Calculated properties

## La$_3$Ga$_3$Al (P-1, No. 2), Gd-for-La substitution (GdLa) (next to 4 Al and 7 Ga), sublattice concentration 1/12
HSE06 results
remark: doubtful
energy of substitution: -0.1 eV

## Ga8P2As3Sb3 (P3m1), neutral Sb-on-As antisite (site 2 of 3), 48-atom cell
r2SCAN results
mean radial shift ⟨Δr⟩ of the defect's first neighbours (negative if inward): 0.135 Å
largest atomic shift in the host crystal: 0.168 Å